{"formula": "Zr2Pd9Ge", "sg": "P4/mmm, #123", "case": "titanium-for-zirconium substitution (Ti_Zr), 1 in 4", "xc": "TM", "remark": "doubtful: it includes the strain energy of another functional's geometry", "ΔE_sub [eV]": 0.7}
{"formula": "chalcopyrite MgSiAs2", "case": "platinum-for-silicon substitution (Pt_Si), 1 in 16", "xc": "LDA", "remark": "doubtful: it includes the strain energy of another functional's geometry", "ΔE_sub [eV]": 1.7}
{"formula": "LaPt2Ga", "sg": "Pnma", "case": "Pd substituting for Pt (5-fold site), 1 in 16", "xc": "BEEF-vdW", "remark": "doubtful: it includes the strain energy of another functional's geometry", "ΔE_sub [eV]": 0.3}
{"formula": "tetragonal InTe", "sg": "I4/mcm", "case": "P substituting for Te, 1 in 16", "xc": "TM", "remark": "doubtful: it includes the strain energy of another functional's geometry", "ΔE_sub [eV]": 1.0}
{"formula": "HfAu5Zn4", "sg": "P4/mmm", "case": "Hg substituting for Zn (site 1 of 2), 1 in 16", "xc": "BEEF-vdW", "remark": "doubtful: it includes the strain energy of another functional's geometry", "ΔE_sub [eV]": 0.9}
{"formula": "Ni2AgIn", "sg": "P-3m1", "case": "Sn substituting for In (6-fold site), 1 in 9", "xc": "r2SCAN", "ΔE_sub [eV]": -0.4}
{"formula": "WP2", "sg": "C2/m", "case": "Sn substituting for W, 1 in 12", "xc": "PBEsol", "ΔE_sub [eV]": 4.1}
{"formula": "Nb2IrRh", "sg": "P4/mmm, #123", "case": "tantalum-for-niobium substitution (Ta_Nb), 1 in 16", "xc": "HSE06", "ΔE_sub [eV]": -0.2}
{"formula": "ilmenite-type ZnGeO3", "sg": "R-3, #148", "case": "scandium-for-zinc substitution (Sc_Zn), 1 in 8", "xc": "PBEsol", "ΔE_sub [eV]": -3.4}
{"formula": "Sr2Ta2O7", "sg": "Cmcm, #63", "case": "arsenic-for-oxygen substitution (As_O) (site 4 of 5), 1 in 28", "xc": "PBEsol", "ΔE_sub [eV]": 6.6}
{"formula": "fluorite-type AuIn2", "case": "nickel-for-indium substitution (Ni_In), 1 in 16", "xc": "vdW-DF-C09", "remark": "doubtful: it includes the strain energy of another functional's geometry", "ΔE_sub [eV]": 1.7}
{"formula": "AgFeZr2F11", "sg": "C2/m, #12", "case": "hafnium-for-zirconium substitution (Hf_Zr), 1 in 4", "xc": "r2SCAN", "remark": "doubtful", "ΔE_sub [eV]": -0.1}
{"formula": "Ga2Al3N4P", "sg": "R3m, #160", "case": "arsenic-for-nitrogen substitution (As_N) (site 3 of 4), 1 in 12", "xc": "r2SCAN+D4+SOC", "ΔE_sub [eV]": 2.5}
{"formula": "HfRuCoAl", "sg": "F-43m", "case": "Sn substituting for Al, 1 in 8", "xc": "HSE06", "ΔE_sub [eV]": 1.5}
{"formula": "AlB2-type HfB2", "sg": "P6/mmm", "case": "W substituting for Hf, 1 in 8", "xc": "TM", "ΔE_sub [eV]": 2.7}
{"formula": "LiBa2ReN4", "sg": "P21/m, #11", "case": "tungsten-for-rhenium substitution (W_Re), 1 in 4", "xc": "r2SCAN+D3(BJ)", "ΔE_sub [eV]": 0.9}